First-principles data

* HgFeCl14 (C2): r2SCAN+rVV10 hole mass (at 8° from c) 1.4 m_e, hole mass (at 8° from the normal to the bc plane) 9.9 m_e, hole mass (along b) 11 m_e